Calculated properties

Compound	System	Functional	Remark	Result
amorphous In-Ga oxide (In:Ga = 1:2)	Ga atom (with a share of the trapped electrons; neighbours O at 1.87, 1.97 and 2.11 Å; nearest metal In at 2.64 Å; 1.78 Å from the defect) at an O vacancy (charge 0; the missing O was bonded to 2 In and 1 Ga; nearest metals In at 1.6 Å, Ga at 1.8 Å, In at 2.7 Å, Ga at 3.0 Å and Ga at 3.3 Å)	LAK ΔSCF on r2SCAN geometries	not checked against measurements; a learned potential made the glass	core-level Ga 2p binding-energy shift (relative to its element's mean in the defect-free film) -0.08 eV
amorphous Ga-Zn-O with Ga:Zn = 1:1	Ga atom (neighbours O at 1.82, 1.85 and 1.94 Å; H at 1.63 Å; nearest metal Ga at 2.92 Å; 1.63 Å from the defect) at an O vacancy holding two H (charge 0; as two H on metals; the missing O was bonded to 2 Ga and 1 Zn; nearest metals Ga at 1.8 Å, Zn at 2.0 Å, Zn at 3.0 Å, Zn at 3.1 Å and Ga at 3.2 Å)	r2SCAN ΔSCF	not checked against measurements; a learned potential made the glass; includes a lasting rearrangement of the glass	core-level Ga 2p binding-energy shift (relative to its element's mean in the defect-free film) 0.09 eV
rock-salt MgO	pair made of gallium replacing magnesium and a hydrogen interstitial defect, charge -2, atom: Ga with 1 H at 1.69 Å, 6 O at 2.32 to 2.46 Å and 7 Mg at 2.83 to 2.98 Å, part of the defect	r2SCAN ΔSCF	such values missed their lab check, which had only other elements	core-level Ga 2p binding-energy shift (relative to Ga on Mg's site at charge +1) -3.65 eV; initial-state part of the Ga 2p shift (relative to Ga on Mg's site at charge +1) -3.06 eV; final-state (screening) part of the Ga 2p shift (relative to Ga on Mg's site at charge +1) -0.59 eV
non-crystalline InGaZnO<sub>4</sub>	Ga atom (neighbours O at 1.88, 1.88, 1.92 and 2.03 Å; H at 1.69 Å; nearest metal Ga at 3.01 Å; 1.69 Å from the defect) at an O vacancy holding one H (charge -1; as H on metal; the missing O was bonded to 1 In, 1 Ga and 1 Zn; nearest metals Ga at 1.7 Å, Zn at 1.7 Å, In at 2.4 Å, Ga at 2.6 Å and In at 2.9 Å)	HSE06 ΔSCF on r2SCAN geometries	not checked against measurements; a learned potential made the glass; it may ionize in a larger cell; metals trap two of the electrons, and in HSE06 such forms are almost never as stable as charge +1; without the cell's charged background, about 0.2 eV higher per unit of positive charge	core-level Ga 2p binding-energy shift (relative to its element's mean in the defect-free film) -0.39 eV
non-crystalline In–Ga–Zn oxide with [In]:[Ga]:[Zn] = 3:2:1	Ga atom (neighbours O at 1.80, 1.81, 1.91 and 2.08 Å; nearest metal Ga at 3.08 Å; 2.22 Å from the defect) at an O vacancy (charge +2; the missing O was bonded to 1 In, 1 Ga and 1 Zn; nearest metals Ga at 2.2 Å, In at 2.5 Å, Zn at 2.6 Å, In at 3.1 Å and Ga at 3.5 Å)	HSE06 ΔSCF on r2SCAN geometries	not checked against measurements; a learned potential made the glass; without the cell's charged background, about 0.2 eV higher per unit of positive charge	core-level Ga 2p binding-energy shift (relative to its element's mean in the defect-free film) 0.94 eV
amorphous In-Ga-O with In:Ga = 2:1	Ga atom (neighbours O at 1.83, 1.86, 1.87 and 1.89 Å; nearest metal Ga at 3.07 Å; 1.77 Å from the defect) at an O vacancy (charge +2; the missing O was bonded to 3 In and 1 Ga; nearest metals Ga at 1.8 Å, In at 2.1 Å, In at 2.1 Å, In at 2.6 Å and Ga at 3.8 Å)	r2SCAN ΔSCF	not checked against measurements; a learned potential made the glass; includes a lasting rearrangement of the glass; without the cell's charged background, about 0.2 eV higher per unit of positive charge	core-level Ga 2p binding-energy shift (relative to its element's mean in the defect-free film) 0.03 eV
non-crystalline In–Ga–Zn oxide with [In]:[Ga]:[Zn] = 1:2:1	Ga atom (with a share of the trapped electrons; neighbours O at 1.90, 1.93, 2.12 and 2.31 Å; nearest metal Ga at 2.70 Å; 1.53 Å from the defect) at an O vacancy (charge 0; the missing O was bonded to 1 In and 2 Ga; nearest metals Ga at 1.5 Å, Ga at 1.6 Å, In at 2.3 Å, Zn at 2.9 Å and Zn at 2.9 Å)	r2SCAN ΔSCF	not checked against measurements; a learned potential made the glass	core-level Ga 2p binding-energy shift (relative to its element's mean in the defect-free film) -0.30 eV
amorphous In-Ga oxide (In:Ga = 1:1)	Ga atom (neighbours O at 1.82, 1.87, 1.93 and 2.33 Å; H at 1.55 Å; nearest metal Ga at 3.01 Å; 1.55 Å from the defect) at interstitial H (charge -1; as H on metal; nearest metals Ga at 1.5 Å, Ga at 1.7 Å, Ga at 2.9 Å, In at 3.0 Å and In at 3.3 Å)	r2SCAN ΔSCF	not checked against measurements; a learned potential made the glass; usually not the lowest form at this charge; without the cell's charged background, about 0.2 eV higher per unit of positive charge	core-level Ga 2p binding-energy shift (relative to its element's mean in the defect-free film) -0.64 eV